Calculated properties

According to r2SCAN shifted to the HSE06 gap, Rb3Ag2CaF9 in P-3m1 has a RI at 589 nm of 0.85. At the r2SCAN + spin-orbit coupling level, Cu2MnGeTe2S2 in Fmm2 shows a magnetocrystalline anisotropy K of 0.015 MJ/m³ and a magnetic anisotropy energy (MAE) of 0.018 meV per magnetic atom. At the r2SCAN+U level, BaMo3(BO3)4 in C2 shows a B a-axis RMS displacement at 298 K of 0.076 angstrom, an rms displacement of B along the b axis at 298 K of 0.069 angstrom, a √⟨u_c²⟩ of B at 298 K of 0.072 angstrom, an O a-axis RMS displacement at 298 K of 0.094 angstrom, an rms displacement of O along the b axis at 298 K of 0.083 angstrom and a √⟨u_c²⟩ of O at 298 K of 0.089 angstrom. According to r2SCAN+rVV10, (C4N4S4Cl2)(PF6) in C2/c has a net magnetization of 0.00 Bohr magnetons per atom. According to r2SCAN + spin-orbit coupling, VMnCoGe in F-43m has an orbital moment per Mn atom (M ∥ c) of 0.007 μ_B and a m_orb(Mn) for M ∥ a of 0.011 μ_B. According to r2SCAN + spin-orbit coupling, V2CrMn3 in P4/mmm has an orbital moment per Cr atom (M ∥ c) of -0.015 μ_B and a m_orb(Cr) for M ∥ a of -0.015 μ_B. According to r2SCAN+rVV10, the 197Au Mössbauer spectrum of Tl2AuCl4 in P4/mmm has a QS(Au) of 2.36 mm/s, a zz component of the Au electric-field-gradient tensor in its principal axis system of 22.2 ×10²¹ V/m² and an asymmetry parameter of the electric field gradient at Au of 0.00. At the r2SCAN + spin-orbit coupling level, Y3ZrFe8 in R3m shows a magnetocrystalline anisotropy K of 0.061 MJ/m³, a magnetic anisotropy energy (MAE) of 0.0093 meV per magnetic atom, a μ₀H_K of 0.18 T, a magnetic hardness parameter of 0.33 and an upper limit of the energy product of 96 kJ/m³. At the r2SCAN level, the 197Au Mössbauer spectrum of CrPd4Au in C2/m shows a QS(Au) of 0.80 mm/s, a zz component of the Au electric-field-gradient tensor in its principal axis system of 7.32 ×10²¹ V/m² and an asymmetry parameter of the electric field gradient at Au of 0.40. At the r2SCAN+rVV10 level, GaSe2 in P1 shows a one-dimensional rms displacement of Ga atoms at 298 K of 0.114 angstrom and a one-dimensional rms displacement of Se atoms at 298 K of 0.117 angstrom. According to r2SCAN+rVV10, BaAuScTe2Se in Cmcm has an Au quadrupolar coupling constant C_Q (absolute value) of 41.9 MHz and a highest nuclear quadrupole resonance frequency of gold of 21.4 MHz. At the r2SCAN+rVV10 level, the 197Au Mössbauer spectrum of AuAl5Te8 in P-42m shows a QS(Au) of -0.29 mm/s, a zz component of the Au electric-field-gradient tensor in its principal axis system of -2.77 ×10²¹ V/m² and an asymmetry parameter of the electric field gradient at Au of 0.00. According to r2SCAN, TiIr in P4/mmm has an Ir quadrupolar coupling constant C_Q (absolute value) of 161 MHz and a highest nuclear quadrupole resonance frequency of iridium of 80.3 MHz. At the r2SCAN+rVV10 with HSE06 band edges level, a K interstitial (K(i)) in 2H-molybdenum disulfide (in the growth environment that most promotes this defect) shows an energy of formation for net charge +1 with the electron chemical potential at the VBM of 1.75 eV and an energy of formation for net charge 0 with the electron chemical potential at the VBM of 3.13 eV. At the r2SCAN level, ScTiSbO6 in P-31c shows a polaron-renormalized electron effective mass of 3.9 m₀. At the G₀W₀@r2SCAN, plus r2SCAN's shift by spin-orbit coupling level, chalcopyrite copper indium sulfide (using the r²SCAN-relaxed structure) shows a calculated minimum direct band gap of 0.97 eV. In experiments on it, the band gap is 1.5 eV (chalcopyrite). At the r2SCAN + spin-orbit coupling level, valence-band holes in Ag2Hf(PO4)2 in P-3 (remark: The holes are so heavy that they may hop rather than move in bands, which the calculation assumes) shows a max. power factor/τ (T = 300 K) of 13 ×10¹⁰ W/(m K² s), a max. power factor/τ (T = 600 K) of 11 ×10¹⁰ W/(m K² s) and a max. power factor/τ (T = 900 K) of 8.6 ×10¹⁰ W/(m K² s). At the r2SCAN level, BaSr2Au in R-3m shows a Sr quadrupolar coupling constant C_Q (absolute value) of 4.48 MHz, a highest nuclear quadrupole resonance frequency of strontium of 0.747 MHz, a zz component of the Au electric-field-gradient tensor in its principal axis system of 2.43 ×10²¹ V/m², an asymmetry parameter of the electric field gradient at Au of 0.00, an Au quadrupolar coupling constant C_Q (absolute value) of 32.1 MHz and a highest nuclear quadrupole resonance frequency of gold of 16.1 MHz. At the HSE06 + spin-orbit coupling level, valence-band holes in SrMg2FeH8 in P-3m1 (remark: The holes are so heavy that they may hop rather than move in bands, which the calculation assumes) shows a Seebeck coefficient α for a doping density of 1e+18/cm³ at 600 K of 889 μV/K, a Seebeck coefficient α for a doping density of 1e+19/cm³ at 600 K of 690 μV/K, a Seebeck coefficient α for a doping density of 1e+20/cm³ at 600 K of 492 μV/K and a Seebeck coefficient α for a doping density of 1e+21/cm³ at 600 K of 294 μV/K. At the r2SCAN shifted to the HSE06 gap level, Sr3SeF3 in R-3 shows an α at 589 nm (direct transitions only) of 13 per μm. According to r2SCAN, Rb3TlMn2Br9 in P-3m1 has an antiferromagnetic ordering temperature of 142 K, a mean-field ordering temperature of 192 K, a θ_CW of 21 K, a width of the magnon spectrum of 40 meV and a maximum magnon velocity of 11 km s⁻¹. According to r2SCAN, the 193Ir Mössbauer spectrum of Y3IrAu2 in P4/mmm has a QS(Ir) of -0.13 mm/s, a zz component of the Ir electric-field-gradient tensor in its principal axis system of -0.85 ×10²¹ V/m² and an asymmetry parameter of the electric field gradient at Ir of 0.00. At the r2SCAN level, the 193Ir Mössbauer spectrum of Gd2YMg3RhIr2 in Amm2 shows a QS(Ir) of 2.29 mm/s, a zz component of the Ir electric-field-gradient tensor in its principal axis system of 14.8 ×10²¹ V/m² and an asymmetry parameter of the electric field gradient at Ir of 0.19. At the r2SCAN level, the 197Au Mössbauer spectrum of Mg3Pd3Au2 in Pmmm shows a QS(Au) of 1.50 mm/s, a zz component of the Au electric-field-gradient tensor in its principal axis system of 12.6 ×10²¹ V/m² and an asymmetry parameter of the electric field gradient at Au of 0.89.